[PBE+D3(BJ)] W4S5Te3 (space group Pm): E_f = -0.56 eV per atom
[PET-OMat-S (machine-learned potential)] KTlTeCl6 (space group P42/mmc): E_f = -1.23 eV per atom
[PBE] CaLu2ZrCu4 (space group R-3m): E_f = -0.15 eV per atom
[PBEsol] LaZrGa2Pb2 (space group Amm2) (remark: doubtful: it includes the strain energy of another functional's geometry): E_f = -0.35 eV per atom
[PBEsol] ZrTi7Si8 (space group Pmmm): E_f = -0.61 eV per atom
[r2SCAN+rVV10] PdTeSe (space group P3m1) (remark: doubtful: it includes the strain energy of another functional's geometry): E_f = -0.34 eV per atom
[r²SCAN] Cd4S2SeTe (space group C2/m): E_f = -0.58 eV per atom
[PBE+D3(BJ)] AsNbSe2Te2 (space group P-6m2): E_f = -0.33 eV per atom
[PBEsol] Cu2GaAlS4 (space group I-4): E_f = -0.73 eV per atom
[PBE] PbSnZr2O6 (space group P4/mmm): E_f = -2.46 eV per atom
[rev-vdW-DF2] CuMoP2S6 (space group C2): E_f = -0.34 eV per atom
[r²SCAN] In3Al2As5 (space group Cm): E_f = -0.48 eV per atom
[optB88-vdW] HfMoCN (space group P3m1) (remark: doubtful: it includes the strain energy of another functional's geometry): E_f = -0.90 eV per atom
[r²SCAN] AuCu2Ti (space group F-43m) (remark: doubtful: it includes the strain energy of another functional's geometry): E_f = -0.16 eV per atom
[PBE] KSc2AgTe4 (space group P2/m) (remark: doubtful: it includes the strain energy of another functional's geometry): E_f = -0.98 eV per atom
[PBEsol] α-cristobalite SiO2: E_f = -2.87 eV per atom; vs observed: formation enthalpy -909.5 kJ/mol (α-cristobalite, 298 K)
[r²SCAN] HfPd4AuZn2 (space group R-3m) (remark: doubtful: it includes the strain energy of another functional's geometry): E_f = -0.53 eV per atom
[LDA] MoTeSe, two-dimensional crystal (remark: doubtful: it includes the strain energy of another functional's geometry): E_f = -0.44 eV per atom
[PBEsol] AuYS2 (space group P3m1): E_f = -1.11 eV per atom
[PW91] ZrSiSe (space group P4/nmm) (remark: doubtful: it includes the strain energy of another functional's geometry): E_f = -1.09 eV per atom
[PBE] Ni8In2As (space group P4/mmm): E_f = -0.12 eV per atom
[PBEsol] Ga2B2N3P (space group Amm2): E_f = -0.23 eV per atom
[PET-OMat-S (machine-learned potential)] Ru4Co (space group R-3m): E_f = 0.16 eV per atom
[PBE] Ca2LuTaO6 (space group P4/mmm) (remark: doubtful): E_f = -2.99 eV per atom